DFT results

Q: What does PBEsol+D3 give for Cs2SrMgI2Br4 (I4/mmm) (remark: doubtful: it includes the strain energy of another functional's geometry)?
A: The ΔH$_{f}$ is -2.17 eV/atom.

Task: estimate the HISS result for Sr2SiO4 (I4/mmm) (remark: without LO-TO splitting).
Answer: highest phonon wavenumber at q = 0 (without LO–TO splitting) 652 cm-1

Task: estimate the LDA result for Y$_{4}$AgGa (P4/mmm).
Answer: volume 24.6 Å3/atom

Q: What does r2SCAN give for Na$_{2}$BaP$_{2}$ (I4/mmm)?
A: The ΔH$_{f}$ is -0.78 eV/atom.

Task: estimate the rVV10 result for Nb$_{4}$Si$_{3}$GeS$_{4}$ (I$\bar{4}$2m).
Answer: bulk modulus K 127 GPa

Q: What does PBEsol give for HfPb$_{2}$SiO$_{8}$ (I$\bar{4}$m2) (remark: without LO-TO splitting)?
A: The highest phonon wavenumber at q = 0 (without LO–TO splitting) is 918 cm-1.

Q: What does PET-OMAD-S (machine-learned potential) give for gamma-CuI (F-43m) (at 0.5 GPa)?
A: The bulk modulus K is 51 GPa.
When CuI (F-43m) at ambient pressure is measured, the bulk modulus is 35.5 GPa.

Q: What does LDA give for bromosilane (SiH$_{3}$Br) (Pmn2$_{1}$) (remark: without LO-TO splitting)?
A: The highest phonon wavenumber at q = 0 (without LO–TO splitting) is 2179 cm-1.

Task: estimate the PET-MAD-S 1.6 (machine-learned potential) result for In4P3Sb (Amm2) (+0.75% biaxial strain in the (100) plane).
Answer: energy relative to the unstrained structure 1.061 meV/atom and average in-plane normal stress (+ tensile, − compressive) 0.796 GPa

Q: What does r2SCAN give for stannite Cu$_{2}$CdGeTe$_{4}$ (-1.6% uniaxial deformation along [001]) (remark: without LO-TO splitting)?
A: The highest phonon wavenumber at q = 0 (without LO–TO splitting) is 224 cm-1.

Q: What does HSE06 give for Tl$_{2}$Se$_{5}$ (I4/m)?
A: The theoretical band gap is 1.46 eV.

Q: What does EAM (force field) give for TaW$_{4}$Mo (Cmm2)?
A: The volume is 16.1 Å3/atom.

Task: estimate the MACE-MPA-0 (machine-learned potential) result for YPd$_{6}$Zn (P4/mmm).
Answer: G$_{VRH}$ 36.48 GPa, E$_{Hill}$ 99.37 GPa, single-crystal elastic constant C11 155.6 GPa, single-crystal elastic constant C12 97.85 GPa, single-crystal elastic constant C13 108.7 GPa and single-crystal elastic constant C33 138.3 GPa

Task: estimate the PBEsol result for Ti$_{3}$ReNi$_{2}$ (P4/mmm) (-1.5% uniaxial deformation along [100]) (remark: without LO-TO splitting).
Answer: highest phonon wavenumber at q = 0 (without LO–TO splitting) 300 cm-1

Q: What does mTASK give for ordered Cs$_{0.2}$Na$_{0.8}$Cl (Immm)?
A: The theoretical minimum direct band gap is 9.014 eV.

Task: estimate the PBEsol result for Ti$_{2}$Nb$_{4}$N$_{3}$ (Cm).
Answer: volume 12.8 Å3/atom

Q: What does HSE06+D3(BJ) give for TiMoReS6 (Cm) (at 1.5 GPa)?
A: The theoretical band gap is 0.00 eV.

Q: What does r2SCAN+D3(BJ)-ATM give for SrCu$_{2}$SiS$_{4}$ (I$\bar{4}$2m) (under biaxial strain of +2.4% in the (001) plane)?
A: The static dielectric constant ε$_{0}$ is 10.6.

Task: estimate the SCAN+rVV10 result for BaHfTe3 (R-3c).
Answer: volume 34.4 Å3/atom

Q: What does LDA give for Cd$_{3}$HgSe$_{3}$Te (Cm) (remark: doubtful: the gap is so narrow that the bands may be crossed or inverted)?
A: The theoretical band gap is 0.09 eV.

Q: What does r2SCAN give for BaAsF (Cmcm)?
A: The longest F–X distance (X = first-shell neighbor) is 2.660 Å.

Q: What does PBEsol give for HfIrCu$_{4}$ (F$\bar{4}$3m)?
A: The room-temperature resistivity is 32.5 μΩ-cm.

Task: estimate the HSE12+SOC result for Ag$_{2}$CdPbS$_{2}$Se$_{2}$ (Fmm2).
Answer: volume 27.0 Å3/atom

Task: estimate the BEEF-vdW result for CrNi$_{3}$S$_{4}$ (P$\bar{4}$3m).
Answer: ΔH$_{f}$ -0.55 eV/atom

Q: What does HSE06 give for Mn$_{2}$B$_{2}$Si (Cmmm) (under biaxial strain of -2.4% in the (001) plane)?
A: The volume is 7.9 Å3/atom.

Task: estimate the PBEsol result for Hf$_{2}$PdNi$_{3}$Al$_{2}$ (P$\bar{4}$m2) (remark: without LO-TO splitting).
Answer: highest phonon wavenumber at q = 0 (without LO–TO splitting) 292 cm-1

Q: What does r2SCAN give for CsLiZnF$_{6}$ (P312) (remark: doubtful: two programs disagree under PBEsol)?
A: The lattice parameter c is 6.389 Å.

Task: estimate the DD-RSH-CAM result for BaK2HfSe3S (P1).
Answer: theoretical band gap 4.56 eV

Task: estimate the PBEsol result for V$_{3}$Co$_{6}$ZnGa$_{2}$ (Immm).
Answer: excess enthalpy over a mechanical mixture of Fm$\bar{3}$m VCo$_{2}$Ga and Fm$\bar{3}$m VCo$_{2}$Zn -1.097 meV/atom, Hill-averaged Poisson ratio 0.322, speed of sound (longitudinal, polycrystalline) 6.312 km/s, v$_{t}$ (polycrystal) 3.235 km/s and Debye characteristic temperature from elastic data 479.4 K

Task: estimate the HSE06 result for lutetium titanate (Lu$_{2}$Ti$_{2}$O$_{7}$) (C2/m) (+1.5% uniaxial deformation along [001]).
Answer: lowest zone-center optical phonon frequency (negative if imaginary) 103.2 cm-1

Task: estimate the PBEsol result for SrTiPt$_{2}$In (I$\bar{4}$m2) (at the lattice parameters of SrTiPt$_{2}$Al).
Answer: theoretical band gap 0.00 eV

Task: estimate the PBEsol result for NiRhAl$_{2}$ (R3m) (at the lattice parameters of NiAgAl$_{2}$) (remark: without LO-TO splitting).
Answer: highest phonon wavenumber at q = 0 (without LO–TO splitting) 326 cm-1